When ordered Sn₀.₅Ge₀.₂₅Si₀.₂₅ in R3m is calculated with r2SCAN (remark: doubtful: it includes the strain energy of another functional's geometry), the formation enthalpy is 0.09 eV atom⁻¹.